Task: estimate the r2SCAN with HSE06 band edges result for As incorporated on the N sublattice in Al7InN8 in Cm, No. 8 (an ordered alloy, on the 2a site with 4 Al neighbours at a mean 1.94 Å, with chemical potentials relative to the elements of -0.78 eV for As and -0.2 eV for N) (remark: an unsure finite-size correction; not checked against measurements).
Answer: defect formation energy at the valence band maximum (q = +6) 2.66 eV, defect formation energy at the valence band maximum (q = +5) 3.04 eV, defect formation energy at the valence band maximum (q = +4) 3.36 eV and defect formation energy at the valence band maximum (q = +3) 2.78 eV

Task: estimate the r2SCAN+rVV10 with HSE06 band edges result for interstitial Zn in AlSb in F-43m (in the growth that favours it most, with chemical potentials relative to the elements of 0 eV for Zn) (remark: a lower state may be missing; not checked against measurements).
Answer: defect formation energy at the valence band maximum (q = +2) 0.85 eV, defect formation energy at the valence band maximum (q = +1) 1.05 eV, defect formation energy at the valence band maximum (q = 0) 1.66 eV and formation energy for EF in the middle of the band gap 1.66 eV